First-principles data

DFT (r2SCAN) run on monoclinic MgPbZnSnTe4 [P2/m, monoclinic], at the lattice parameters of MgPbCdSnTe4 finished: lowest optical phonon at the zone centre (negative if imaginary) = -54.91 cm⁻¹
PET-MAD-S 1.6 (machine-learned potential) run on hexagonal VSi2 [P6222, hexagonal], at the lattice parameters of HfSi2 finished: lowest optical phonon at the zone centre (negative if imaginary) = 171.0 cm⁻¹
MACE-MPA-0 (machine-learned potential) run on cubic ZrNbAl4 [F-43m, cubic] finished: lowest optical phonon at the zone centre (negative if imaginary) = 103.2 cm⁻¹
SevenNet-l3i5 (machine-learned potential) run on orthorhombic TaW5 [Cmmm, orthorhombic], under uniaxial strain of -3.6% in the [001] direction finished: lowest optical phonon at the zone centre (negative if imaginary) = 112.6 cm⁻¹